{"formula": "BaCaAuGa", "sg": "R3m", "case": "on the lattice of BaCaIrGa", "xc": "HSE06", "remark": "doubtful", "mean Fermi velocity ⟨vF⟩ [10⁵ m/s]": 3.455}
{"formula": "LaScP2", "sg": "P4/mmm", "xc": "PBEsol", "mean Fermi velocity ⟨vF⟩ [10⁵ m/s]": 3.973}
{"formula": "Nb2PtNi", "sg": "P4/mmm", "xc": "optB88-vdW", "remark": "doubtful", "mean Fermi velocity ⟨vF⟩ [10⁵ m/s]": 4.430}
{"formula": "HfAuMg2", "sg": "F-43m", "xc": "SCAN", "remark": "doubtful", "mean Fermi velocity ⟨vF⟩ [10⁵ m/s]": 5.122}
{"formula": "SnTe2", "sg": "P-3m1", "xc": "rVV10", "remark": "doubtful", "mean Fermi velocity ⟨vF⟩ [10⁵ m/s]": 8.106}
{"formula": "NbCu", "sg": "Cmcm", "xc": "r2SCAN", "remark": "doubtful", "mean Fermi velocity ⟨vF⟩ [10⁵ m/s]": 4.456}
{"formula": "InBi", "sg": "P4/nmm", "xc": "r²SCAN+D3(BJ)", "remark": "doubtful", "mean Fermi velocity ⟨vF⟩ [10⁵ m/s]": 7.032}
{"formula": "YNiRh", "sg": "P-6m2", "xc": "r2SCAN", "mean Fermi velocity ⟨vF⟩ [10⁵ m/s]": 1.559, "isotropic shear modulus μ (Hill approximation) [GPa]": 43.74, "E_VRH [GPa]": 117.3, "single-crystal elastic constant C11 [GPa]": 228.1, "single-crystal elastic constant C12 [GPa]": 144.0, "single-crystal elastic constant C13 [GPa]": 74.79}
{"formula": "AgCu", "sg": "P4/nmm", "case": "at the lattice parameters of RhCu", "xc": "PBEsol", "remark": "doubtful", "mean Fermi velocity ⟨vF⟩ [10⁵ m/s]": 10.13}
{"formula": "CaZrCu2", "sg": "P4/mmm", "xc": "r²SCAN+rVV10", "remark": "doubtful", "mean Fermi velocity ⟨vF⟩ [10⁵ m/s]": 3.089}
{"formula": "BaLa2Ru", "sg": "R3m", "xc": "LDA", "remark": "doubtful", "mean Fermi velocity ⟨vF⟩ [10⁵ m/s]": 2.578}
{"formula": "CuAuIn2", "sg": "P4/mmm", "case": "10 GPa", "xc": "r²SCAN-L", "remark": "doubtful", "mean Fermi velocity ⟨vF⟩ [10⁵ m/s]": 10.08}
{"formula": "Zn2AgGa", "sg": "P4/mmm", "xc": "HSE06", "remark": "doubtful", "mean Fermi velocity ⟨vF⟩ [10⁵ m/s]": 11.07}
{"formula": "TiPtAuLi", "sg": "I-4m2", "case": "on the lattice of TiPtAuCu", "xc": "HSE06", "mean Fermi velocity ⟨vF⟩ [10⁵ m/s]": 3.799}
{"formula": "RuAu3", "sg": "Pm-3m", "xc": "LDA", "mean Fermi velocity ⟨vF⟩ [10⁵ m/s]": 2.453}
{"formula": "InAuAs2", "sg": "P2/m", "xc": "BEEF-vdW", "remark": "doubtful", "mean Fermi velocity ⟨vF⟩ [10⁵ m/s]": 5.886}
{"formula": "VPt", "sg": "Pm-3m", "xc": "r2SCAN", "remark": "doubtful", "mean Fermi velocity ⟨vF⟩ [10⁵ m/s]": 3.318, "spin polarisation near the Fermi level [%]": 48.87}
{"formula": "ZrRhAuZn", "sg": "I-4m2", "xc": "HSE06", "mean Fermi velocity ⟨vF⟩ [10⁵ m/s]": 3.105}
{"formula": "LaAlGe", "sg": "P-6m2", "xc": "AM05+SOC", "remark": "doubtful", "mean Fermi velocity ⟨vF⟩ [10⁵ m/s]": 3.316}
{"formula": "AgAuSn2", "sg": "P4/mmm", "xc": "HSE06", "remark": "doubtful", "mean Fermi velocity ⟨vF⟩ [10⁵ m/s]": 9.883}
{"formula": "BaNi", "sg": "P63/mmc", "xc": "v2-sregTM", "remark": "doubtful", "mean Fermi velocity ⟨vF⟩ [10⁵ m/s]": 2.354}
{"formula": "Cd2PtAg", "sg": "P4/mmm", "case": "at the lattice parameters of Mg2PtAg", "xc": "WC", "remark": "doubtful", "mean Fermi velocity ⟨vF⟩ [10⁵ m/s]": 8.545}
{"formula": "AuSnAs", "sg": "P3m1", "xc": "rMS-RPBEl", "remark": "doubtful", "mean Fermi velocity ⟨vF⟩ [10⁵ m/s]": 10.13}
{"formula": "Al2Y", "sg": "I4/mmm", "xc": "SCAN+rVV10", "remark": "doubtful", "mean Fermi velocity ⟨vF⟩ [10⁵ m/s]": 5.420}